crystal; space group; functional; wavenumber of the lowest-lying optical phonon at the Brillouin zone centre (negative if imaginary) [cm^-1]
rhombohedral Ca4CdHgLi2; R-3m; PET-MAD-S 1.6 (machine-learned potential); 48.48
NaBeSb; P63/mmc; SevenNet-0+D3(BJ) (machine-learned potential); 38.85